formula & case & method & remark & reaction energy (from the separated reactants to the adsorbed products) [eV] \\
\hline
clean Ru(0001) & reaction Ru(chd)(CO)3 → Ru(chd)(CO)2* + CO* (Ru(chd)(CO)3 = tricarbonyl(1,3-cyclohexadiene)ruthenium) at a full inhibitor layer of ethanol (bound by EtOH → C2H5O* + ½ H2; 5.7 per nm²), 1.57 nm² periodic slab model & optB88-vdW//r²SCAN+rVV10 & not checked against measurements; a spectator ligand has slipped on or left its metal; the inhibitors move aside, over an unknown barrier & -1.46 \\